amorphous InGaZnO4 of low density (5.24 g/cm³), O atom (bonded to 2 In and 1 Zn; 3.55 Å from the defect) at interstitial H (charge -1; as a hydroxyl; nearest metals Ga at 2.5 Å, Zn at 2.5 Å, In at 2.7 Å, Zn at 3.0 Å and In at 3.1 Å) / HSE06 on r2SCAN geometries (remark: such values missed their lab check; a learned potential made the glass; it may ionize in a larger cell; metals trap two of the electrons, and in HSE06 such forms are almost never as stable as charge +1; includes a lasting rearrangement of the glass) / electric quadrupole coupling constant C_Q of the O-17 nucleus 6.10 MHz